Simulation summary

r2SCAN+rVV10 run on TbSb3Te6 in P2_1/m finished: cell volume per atom = 33.3 Å³ per atom